the cyclic adsorbate cyclo[C(CH2CH3)CH2CH2CHCH] on a Ru(10-15) slab was studied in rev-vdW-DF2, where its closest H(ads)–Ru(surf) contact equals 1.97 angstrom, its closest C(ads)–Ru(surf) contact equals 2.12 angstrom and its longest C-C bond length in the adsorbate equals 1.55 angstrom.